Calculated properties

When the reaction O-H* + HfI4 → O-HfI3* + HI at a full inhibitor layer of ethanol (bound by EtOH + OH* → C2H5O* + H2O; 5.9 per nm²), less one molecule per cell, on amorphous HfO2 with 6.7 OH per nm² (1.19 nm² cell, gas at 10 Pa) is calculated with transition-state theory on rev-vdW-DF2//r2SCAN+rVV10 (remark: not checked against measurements; a lower path may exist; an unconfirmed saddle; one patch of a glass that a learned potential made; with estimated vibrations), the log10 of the surface reaction rate constant relative to the adsorbed state, k in s⁻¹, T = 250 °C is -1.6.

We ran DFT (r2SCAN) on a Zn atom (bonded to 4 O; 2.60 Å from the defect) at interstitial H (charge -1; as a hydroxyl; nearest metals Zn at 2.3 Å, Ga at 2.4 Å, Zn at 2.6 Å, Ga at 2.7 Å and Zn at 2.7 Å) in amorphous InGaZnO$_{4}$ (a-InGaZnO$_{4}$) (remark: not checked against measurements; a learned potential made the glass; the structure isn't a minimum in HSE06; it may ionize in a larger cell; metals trap two of the electrons, and in HSE06 such forms are almost never as stable as charge +1; includes a lasting rearrangement of the glass; without the cell's charged background, about 0.2 eV higher per unit of positive charge; with the core hole its sign may differ) and found that its initial-state Zn 1s core-level shift (CLS) from the mean Zn binding energy in the defect-free film is -0.01 eV and its initial-state Zn 1s core-level binding energy shift relative to the same atom in the defect-free structure is -0.03 eV.

We ran rev-vdW-DF2 on CH on N-precovered Ru(0001) (3.9 N/nm²) (A = 1.02 nm²) (remark: this method missed its lab check on clean surfaces; the search may have missed a lower arrangement of the layer) and found that its formation energy with CH$_{4}$(g) and H$_{2}$(g) as reference states is 0.97 eV and its ΔE$_{ads}$ relative to the clean surface (positive = weaker adsorption) is 0.54 eV.

When the reaction Mo(PhMe)2* + O* → Mo(cyclo[C(CH2)CHCHCHCHCH])(PhMe)* + OH* on Mo(110) is calculated with r2SCAN+rVV10//rev-vdW-DF2 (remark: the same calculation in rev-vdW-DF2 missed its lab check), the ΔE‡ from the separately adsorbed reactants is 1.27 eV.

We ran r2SCAN on r2SCAN+rVV10 geometries on a C atom (bonded to 3 H, and to Si of the surface) of intact adsorbed AlMe3 on dried a-SiO$_{2}$ with strained, exposed Si atoms and 1.4 free OH groups per nm² (surface coverage 0.69 nm⁻²) (remark: one small patch, and a learned potential made the glass; the surface is metastable, as it has a lower form; partly dissociated, with a bond stretched by over 18%; at best metastable, as a reacted form is lower) and found that its ground-state Bader charge of C is -0.85 e, its C Bader charge (core-hole state, incl. hole charge) is -1.47 e and its adsorbate's uptake of Bader electrons in response to core ionisation (overstates the charge transfer) is 0.19.

We ran HSE06 ΔSCF on r2SCAN+rVV10 geometries on an S atom (bonded to 2 O) of intact adsorbed SO2 on bare Si(100), with buckled dimers (p(2×2)) (coverage 0.85 per nm²) (remark: not checked against measurements; less sure, as electrons probably drifted into a level that the hole pulls down) and found that its ΔE$_{B}$(S 2p3/2) relative to S bound to 2 O in SO$_{2}$(g) is -5.36 eV.